Simulation summary

| formula | case | functional | remark | Hf–O bond length [Å] | shortest Hf–Br bond [Å] | maximum Hf–Br bond length [Å] | distance from Hf to the nearest surface O atom [Å] | distance from Hf to the farthest surface O atom bonded to it [Å] | height relative to the topmost heavy atom of the surface before adsorption [Å] |
|---|---|---|---|---|---|---|---|---|---|
| (101) face of alpha-cristobalite SiO₂ carrying 4.9 hydroxyls per square nanometre as single silanols | Hf atom (in Br2HHfO; bonded to O and 2 Br, and to 2 O of the surface) of the adsorbed product of the step O-HfBr3* + H2O → O-HfBr2(OH)* + HBr (earlier: HfBr4 binds at O-H and loses Br as HBr), adsorbed at a surface density of 0.61 × 10¹⁴ per cm² | r²SCAN+rVV10 | the product may have lower forms | 1.90 | 2.49 | 2.56 | 1.93 | 2.45 | 1.3 |